1. lutetium bismuth oxide LuBi3O6 (space group P2/c): r2SCAN meta-GGA magnetic moment per atom 0.0 μB per atom
2. Zn3Zr2TiN6 (space group Pna21): r2SCANh magnetic moment per atom 0.0 μB per atom
3. Sr2AuSi3 (space group P6/mmm): revTPSS magnetic moment per atom 0.0 μB per atom
4. Ge2SeS (space group P2_1/m): r2SCAN+rVV10 magnetic moment per atom 0.0 μB per atom
5. TcTe2 (space group C2/m): vdW-DF3-opt2 magnetic moment per atom 0.0 μB per atom
6. strontium hafnium tin sulfide SrHfSnS4 (space group Pnma): r2SCAN+rVV10 magnetic moment per atom 0.0 μB per atom
7. V2BS (space group P6_3/mmc): DFT (PBEsol) magnetic moment per atom 0.0 μB per atom
8. Rb2AgSbTe4 (space group I-42m): HSE06 hybrid DFT magnetic moment per atom 0.0 μB per atom
9. lithium copper hydride LiCu3H4 (space group I-42m): HSE06 hybrid DFT magnetic moment per atom 0.0 μB per atom
10. hafnium silicide Hf2Si3 (space group I-4m2): r2SCAN+rVV10 magnetic moment per atom 0.0 μB per atom
11. CdZn(CN2)2 (space group I212121): HSE06 hybrid DFT magnetic moment per atom 0.0 μB per atom
12. PbCuOTe (space group P4/nmm): r2SCAN meta-GGA magnetic moment per atom 0.0 μB per atom
13. Rb6Mn2ZrO2F10 (space group I4/mmm): r2SCAN+U+rVV10 magnetic moment per atom 0.0 μB per atom
14. SrAlNbO5 (space group C2/c): r2SCAN meta-GGA magnetic moment per atom 0.0 μB per atom
15. BaInTiNbO6 (space group R3m): r2SCAN+rVV10 magnetic moment per atom 0.0 μB per atom
16. Sr8LaY7Te4S12 (space group R3m): DFT (PBEsol) magnetic moment per atom 0.0 μB per atom
17. protactinium zirconium nitride PaZr5N6 (space group C2/m): r2SCAN meta-GGA magnetic moment per atom 0.0 μB per atom
18. lanthanum aluminum nitride LaAlN2 (space group Pbca): HSE06 hybrid DFT magnetic moment per atom 0.0 μB per atom
19. Sb2O3 (space group Pccn): r2SCAN+rVV10 magnetic moment per atom 0.0 μB per atom
20. Ag3NOF10 (space group P1): r2SCAN+rVV10 magnetic moment per atom 0.0 μB per atom
21. lutetium technetium oxide Lu6TcO12 (space group R-3): r2SCAN meta-GGA (remark: the magnetic order is undecided) magnetic moment per atom 0.1 μB per atom
22. chalcopyrite MgSiN2 (space group I-42d): r2SCAN+rVV10 magnetic moment per atom 0.0 μB per atom
23. thorium ruthenium phosphide ThRu2P2 (space group P3_221): r2SCAN meta-GGA magnetic moment per atom 0.0 μB per atom
24. HgIn2Se4 (space group I-42m): r2SCAN meta-GGA magnetic moment per atom 0.0 μB per atom